Simulation summary

| crystal | case | method | remark | result |
|---|---|---|---|---|
| substitutional As at the Ta site 4.0 Å below the Al-terminated Al<sub>3</sub>Ta(110) surface | As shifts off the site during geometry optimization | r2SCAN+rVV10 on rescaled rev-vdW-DF2 geometries | the same calculation in rev-vdW-DF2 missed its lab check on pure metals | substitution energy (As taken from gaseous AsH3 minus 3/2 H2, Ta returned to solid Ta) 2.00 eV |
| Pt_Si defect 0.3 Å beneath the Ni/Si-terminated (111) surface of NiSi | axes chosen so that b < a < c | r2SCAN+rVV10 on rescaled rev-vdW-DF2 geometries | the same calculation in rev-vdW-DF2 missed its lab check on pure metals | substitution energy (Pt taken from solid Pt, Si returned to solid Si) 0.60 eV; segregation energy (from the like site 4.9 Å deep, negative if this site is favored) -0.89 eV |
| Si-terminated IrSi(011) with one Si atom in the surface plane replaced by Sb | axes chosen so that b < a < c | RPBE on rescaled rev-vdW-DF2 geometries | the same calculation in rev-vdW-DF2 missed its lab check on pure metals | substitution energy (Sb taken from gaseous SbH3 minus 3/2 H2, Si returned to solid Si) -1.14 eV |
| P_Ti defect at a depth of 1.3 Å in Si-terminated C49-TiSi<sub>2</sub>(021) | axes a < c < b, P relaxes off the site | BEEF-vdW on rescaled rev-vdW-DF2 geometries | the same calculation in rev-vdW-DF2 missed its lab check on pure metals; the real surface would probably be partly covered by its own adatoms; metastable, as the impurity lies lower away from the site | substitution energy (P taken from gaseous PH3 minus 3/2 H2, Ti returned to solid Ti) 2.26 eV |
| I_Si defect 1.9 Å beneath the Co/Si-terminated (110) surface of CoSi<sub>2</sub> | - | r2SCAN+rVV10 on rescaled rev-vdW-DF2 geometries | the same calculation in rev-vdW-DF2 missed its lab check on pure metals | substitution energy (I taken from gaseous HI minus ½ H2, Si returned to solid Si) 3.61 eV; segregation energy (from the like site 3.8 Å deep, negative if this site is favored) -0.22 eV |
| stepped Mo(321) with one Mo atom at a depth of 2.3 Å replaced by W | - | BEEF-vdW on rescaled rev-vdW-DF2 geometries | the same calculation in rev-vdW-DF2 missed its lab check on pure metals | substitution energy (W taken from solid W, Mo returned to solid Mo) 0.00 eV; segregation energy (from the like site 4.0 Å deep, negative if this site is favored) -0.01 eV |
| I in place of one Ru atom 2.1 Å below the Ru(0001) surface | - | r2SCAN+rVV10 on rescaled rev-vdW-DF2 geometries | the same calculation in rev-vdW-DF2 missed its lab check on pure metals | substitution energy (I taken from gaseous HI minus ½ H2, Ru returned to solid Ru) 3.91 eV; segregation energy (from the like site 4.2 Å deep, negative if this site is favored) 0.03 eV |
| substitutional Hf at a site 2.4 Å below the Al(111) surface | - | rev-vdW-DF2 | this method missed its lab check on pure metals | substitution energy (Hf taken from solid Hf, Al returned to solid Al) -0.91 eV; segregation energy (from the like site 4.7 Å deep, negative if this site is favored) 0.23 eV |
| F in place of one Al atom in the top plane of the Al-terminated θ-CuAl2(001) surface | F relaxes off the site | rev-vdW-DF2 | this method missed its lab check on pure metals; metastable, as the impurity lies lower away from the site | substitution energy (F taken from gaseous HF minus ½ H2, Al returned to solid Al) -1.37 eV; segregation energy (from the like site 4.7 Å deep, negative if this site is favored) -1.61 eV |
| single Hf_Si defect 4.1 Å beneath the Si-terminated NbSi<sub>2</sub>(10-12) surface | - | rev-vdW-DF2 | this method missed its lab check on pure metals | substitution energy (Hf taken from solid Hf, Si returned to solid Si) 1.45 eV |
| substitutional Ru on one Si site 4.4 Å below the Si-terminated (112) surface of tetragonal WSi<sub>2</sub> | Ru shifts off the site during geometry optimization | RPBE on rescaled rev-vdW-DF2 geometries | the same calculation in rev-vdW-DF2 missed its lab check on pure metals | substitution energy (Ru taken from solid Ru, Si returned to solid Si) 2.29 eV |
| substitutional Zr at the Al site 4.4 Å below the Al/Ir-terminated IrAl(110) surface | - | r2SCAN+rVV10 on rescaled rev-vdW-DF2 geometries | the same calculation in rev-vdW-DF2 missed its lab check on pure metals | substitution energy (Zr taken from solid Zr, Al returned to solid Al) 0.86 eV |
| Sc-terminated ScSi(010) with one Sc atom in the surface plane replaced by Cu | axes c < a < b | rev-vdW-DF2 | this method missed its lab check on pure metals | substitution energy (Cu taken from solid Cu, Sc returned to solid Sc) 1.83 eV |
| As_Si defect 4.4 Å beneath the Co/Si-terminated (100) surface of CoSi | - | rev-vdW-DF2 | this method missed its lab check on pure metals; the clean slab may be magnetic | substitution energy (As taken from gaseous AsH3 minus 3/2 H2, Si returned to solid Si) 0.58 eV |
| Ge in place of one Si atom 0.6 Å below the Si-terminated hexagonal MoSi2(10-11) surface | - | rev-vdW-DF2 | this method missed its lab check on pure metals | substitution energy (Ge taken from solid Ge, Si returned to solid Si) -0.07 eV; segregation energy (from the like site 4.5 Å deep, negative if this site is favored) -0.70 eV |
| Al-terminated Al<sub>3</sub>Ti(110) with one Al atom in the surface plane replaced by Cl | Cl shifts off the site during geometry optimization | rev-vdW-DF2 | this method missed its lab check on pure metals | substitution energy (Cl taken from gaseous HCl minus ½ H2, Al returned to solid Al) -0.52 eV; segregation energy (from the like site 5.4 Å deep, negative if this site is favored) -2.56 eV |
| Al/Ru-terminated (110) face of RuAl with one nitrogen atom substituted at a top-layer aluminum site | N shifts off the site during geometry optimization | rev-vdW-DF2 | this method missed its lab check on pure metals; metastable, as the impurity lies lower away from the site | substitution energy (N taken from gaseous NH3 minus 3/2 H2, Al returned to solid Al) 3.10 eV; segregation energy (from the like site 4.2 Å deep, negative if this site is favored) -1.31 eV |
| substitutional Ge at a site 3.1 Å below the W(100) surface | - | RPBE on rescaled rev-vdW-DF2 geometries | the same calculation in rev-vdW-DF2 missed its lab check on pure metals | substitution energy (Ge taken from solid Ge, W returned to solid W) 1.09 eV; segregation energy (from the like site 4.6 Å deep, negative if this site is favored) -0.46 eV |
| stepped Rh(211) with one Rh atom at a depth of 2.2 Å replaced by Ti | - | BEEF-vdW on rescaled rev-vdW-DF2 geometries | the same calculation in rev-vdW-DF2 missed its lab check on pure metals | substitution energy (Ti taken from solid Ti, Rh returned to solid Rh) -2.66 eV; segregation energy (from the like site 4.5 Å deep, negative if this site is favored) -0.45 eV |
| substitutional In at a site 3.7 Å below the Cu(110) surface | - | rev-vdW-DF2 | this method missed its lab check on pure metals | substitution energy (In taken from gaseous InH3 minus 3/2 H2, Cu returned to solid Cu) -1.71 eV |
| single Ta_Si defect 4.2 Å beneath the Si-terminated TaSi<sub>2</sub>(10-12) surface | - | r2SCAN+rVV10 on rescaled rev-vdW-DF2 geometries | the same calculation in rev-vdW-DF2 missed its lab check on pure metals | substitution energy (Ta taken from solid Ta, Si returned to solid Si) 1.86 eV |
| substitutional F at a site 2.3 Å below the Pd(111) surface | - | BEEF-vdW on rescaled rev-vdW-DF2 geometries | the same calculation in rev-vdW-DF2 missed its lab check on pure metals | substitution energy (F taken from gaseous HF minus ½ H2, Pd returned to solid Pd) 2.53 eV; segregation energy (from the like site 4.5 Å deep, negative if this site is favored) 0.03 eV |
| H in place of one Ni atom 2.1 Å below the Al/Ni-terminated NiAl(110) surface | H sits at the side of the vacancy, whose formation is included | RPBE on rescaled rev-vdW-DF2 geometries | the same calculation in rev-vdW-DF2 missed its lab check on pure metals | substitution energy (H taken from gaseous ½ H2, Ni returned to ferromagnetic solid Ni) 1.48 eV; segregation energy (from the like site 4.2 Å deep, negative if this site is favored) -0.05 eV |
| substitutional W at the Zr site 4.3 Å below the Si-terminated ZrSi<sub>2</sub>(021) surface | axes c < a < b | rev-vdW-DF2 | this method missed its lab check on pure metals | substitution energy (W taken from solid W, Zr returned to solid Zr) 2.33 eV; segregation energy (from the like site 4.6 Å deep, negative if this site is favored) -0.06 eV |